First-principles data

When Cs1 La1 S1 Te1 in #160 is calculated with r2SCAN, the mass density is 4.722 g/cm³, the average nearest-neighbour interatomic distance is 3.198 Å, the lattice parameter along the a axis is 4.527 Å, the lattice constant c is 25.65 Å and the average distance from the Cs site to its 6 nearest neighbors is 3.712 Å.
When sodium iridium telluride (NaIrTe2) in #160 is calculated with r2SCAN, the mass density is 7.550 g/cm³, the average nearest-neighbour interatomic distance is 2.827 Å, the lattice parameter along the a axis is 4.054 Å, the lattice constant c is 21.80 Å and the average distance from the Te site to its 3 nearest neighbors is 2.689 Å.
We ran PBEsol on PrNiO3 in R-3c and found that its mass density is 7.733 g/cm³, its average nearest-neighbour interatomic distance is 1.998 Å, its lattice parameter along the a axis is 5.405 Å, its lattice constant c is 12.61 Å and its average distance from the Pr site to its 9 nearest neighbors is 2.527 Å. Experiment gives it a = 5.458, c = 13.106 Å (rhombohedral perovskite, 773 K, powder diffraction).
When ordered Zn0.5Hg0.5GeO3 in #146 is calculated with r2SCAN, the mass density is 8.313 g/cm³, the average nearest-neighbour interatomic distance is 1.937 Å, the lattice parameter along the a axis is 5.168 Å, the lattice constant c is 13.14 Å and the average distance from the Ge site to its 6 nearest neighbors is 1.923 Å.
We ran PBEsol on Co3Ag2Sn intermetallic in #12 and found that its mass density is 9.838 g/cm³, its average nearest-neighbour interatomic distance is 2.525 Å, its lattice parameter along the a axis is 9.402 Å, its b lattice parameter is 2.931 Å, its lattice constant c is 6.752 Å and its conventional unit cell angle β is 112.0 deg.
When PtNiCoAl3 in P4mm is calculated with r2SCAN, the mass density is 8.740 g/cm³, the average nearest-neighbour interatomic distance is 2.498 Å, the lattice parameter along the a axis is 2.844 Å, the lattice constant c is 9.248 Å and the average distance from the Co site to its 14 nearest neighbors is 2.649 Å.
When Ge4 Si3 Zr1 in #160 is calculated with r2SCAN, the mass density is 4.195 g/cm³, the average nearest-neighbour interatomic distance is 2.430 Å, the lattice parameter along the a axis is 3.960 Å, the lattice constant c is 40.74 Å and the average distance from the Zr site to its 4 nearest neighbors is 2.643 Å.
When tungsten iron boride (W2FeB2) in #71 is calculated with PBEsol, the mass density is 14.59 g/cm³, the average nearest-neighbour interatomic distance is 2.096 Å, the lattice parameter along the a axis is 3.145 Å, the b lattice parameter is 4.551 Å, the lattice constant c is 7.080 Å and the average distance from the Fe site to its 4 nearest neighbors is 2.064 Å.
When SrCaRh3Mg intermetallic in #160 is calculated with r2SCAN, the mass density is 6.611 g/cm³, the average nearest-neighbour interatomic distance is 2.816 Å, the average distance between Ca and its 16 nearest neighbours is 3.246 Å and the average distance between Sr and its 16 nearest neighbours is 3.246 Å.
When Mg3HgSe4 in P-43m is calculated with r2SCAN, the mass density is 4.534 g/cm³, the average nearest-neighbour interatomic distance is 2.585 Å, the lattice parameter along the a axis is 5.999 Å, the average distance between Mg and its 4 nearest neighbours is 2.571 Å and the average distance between Hg and its 4 nearest neighbours is 2.682 Å.
When ZnSn2 intermetallic in #12 is calculated with r2SCAN, the mass density is 7.124 g/cm³, the average nearest-neighbour interatomic distance is 2.912 Å, the lattice parameter along the a axis is 5.637 Å, the b lattice parameter is 3.398 Å, the lattice constant c is 7.515 Å and the conventional unit cell angle β is 101.2 deg.
When Ge3HfO8 in Cmmm is calculated with r2SCAN, the mass density is 7.163 g/cm³, the average nearest-neighbour interatomic distance is 1.909 Å, the lattice parameter along the a axis is 6.326 Å, the b lattice parameter is 6.460 Å, the lattice constant c is 5.949 Å and the average distance from the Hf site to its 6 nearest neighbors is 2.049 Å.
When B20 RuSi (-3% uniaxial deformation along [001]) is calculated with HSE06, the mass density is 8.428 g/cm³, the average nearest-neighbour interatomic distance is 2.359 Å, the shortest Ru nearest-neighbour distance is 2.359 Å, the maximum first-shell bond length around ruthenium is 2.874 Å and the ⟨ε_⊥⟩ is 1.062 %. Experiment gives unstrained RuSi (cubic, T^4, P213) a density of 8.3 g/cm³.
We ran r2SCAN on CaTe3 in Aea2 and found that its mass density is 5.142 g/cm³, its average nearest-neighbour interatomic distance is 2.899 Å, its lattice parameter along the a axis is 7.612 Å, its b lattice parameter is 9.050 Å, its lattice constant c is 7.930 Å and its Te-site bond distance averaged over the first neighbor shell is 2.754 Å.
We ran r2SCAN on RuRh2Zn in I-4m2 and found that its mass density is 11.40 g/cm³, its average nearest-neighbour interatomic distance is 2.649 Å, its lattice parameter along the a axis is 3.746 Å, its lattice constant c is 7.729 Å and its average distance from the Ru site to its 12 nearest neighbors is 2.677 Å.
We ran r2SCAN on CaPd2Zn2 intermetallic in #139 and found that its mass density is 6.822 g/cm³, its average nearest-neighbour interatomic distance is 2.654 Å, its lattice parameter along the a axis is 4.092 Å, its lattice constant c is 11.16 Å and its average distance from the Pd site to its 5 nearest neighbors is 2.544 Å.
When Ag1 As1 Au2 S4 in #121 is calculated with r2SCAN, the mass density is 6.551 g/cm³, the average nearest-neighbour interatomic distance is 2.341 Å, the lattice parameter along the a axis is 5.732 Å, the lattice constant c is 10.88 Å and the average distance from the Au site to its 4 nearest neighbors is 2.487 Å.
We ran r2SCAN on molybdenum vanadium nitride (MoV2N) in #12 and found that its mass density is 7.460 g/cm³, its average nearest-neighbour interatomic distance is 1.989 Å, its lattice parameter along the a axis is 7.881 Å, its b lattice parameter is 4.322 Å, its lattice constant c is 2.796 Å and its conventional unit cell angle β is 97.94 deg.
When As1 Ba4 Bi3 In1 Tl3 in #8 is calculated with PBEsol, the mass density is 7.388 g/cm³, the average nearest-neighbour interatomic distance is 3.155 Å, the lattice parameter along the a axis is 23.57 Å, the b lattice parameter is 4.816 Å, the lattice constant c is 8.381 Å and the conventional unit cell angle β is 110.7 deg.
We ran r2SCAN on Mg6 S5 Te1 in #157 and found that its mass density is 2.488 g/cm³, its average nearest-neighbour interatomic distance is 2.472 Å, its lattice parameter along the a axis is 7.121 Å, its lattice constant c is 6.591 Å, its average distance between Te and its 4 nearest neighbours is 2.761 Å and its average distance between S and its 4 nearest neighbours is 2.459 Å.
We ran r2SCAN on SrTa2S6 in P-31m and found that its mass density is 4.750 g/cm³, its average nearest-neighbour interatomic distance is 2.502 Å, its lattice parameter along the a axis is 6.336 Å, its lattice constant c is 6.453 Å and its average distance between S and its 2 nearest neighbours is 2.439 Å.
When H2 I1 Rb1 in #59 is calculated with r2SCAN+D3(BJ), the mass density is 3.267 g/cm³, the average nearest-neighbour interatomic distance is 1.916 Å, the lattice parameter along the a axis is 5.095 Å, the b lattice parameter is 5.413 Å and the average distance from the Rb site to its 2 nearest neighbors is 3.121 Å.
We ran r2SCAN on Ti4ZnC2P in P-6m2 and found that its mass density is 4.912 g/cm³, its average nearest-neighbour interatomic distance is 2.269 Å, its lattice parameter along the a axis is 3.119 Å, its lattice constant c is 12.51 Å and its average distance from the Ti site to its 3 nearest neighbors is 2.141 Å.
We ran r2SCAN on tantalum tungsten vanadium carbide (TaWVC3) in #146 and found that its mass density is 12.00 g/cm³, its average nearest-neighbour interatomic distance is 2.157 Å, its lattice parameter along the a axis is 5.087 Å, its lattice constant c is 8.367 Å and its average distance from the V site to its 6 nearest neighbors is 2.191 Å.